Calculated properties

Calculations on the transition state of the gas-phase reaction CH3CH2SH + Si(NH2)(OSiH3)3 → NH3 + Si(OSiH3)3(SCH2CH3) (singlet path; second reactant: a molecular model of an amino group on oxide; surface modeled: silicon oxynitride) with ωB97X-D3(BJ) yield a Si···S separation in the nascent bond of 2.94 Å and a MBO of the forming Si–S bond of 0.33.